lanthanum technetium germanide (LaTc₄Ge₂) [Cmmm] by DFT-r2SCAN => calculated band gap 0.00 eV
YPdCuSn intermetallic [F4̄3m] by DFT-HSE06 => calculated band gap 0.00 eV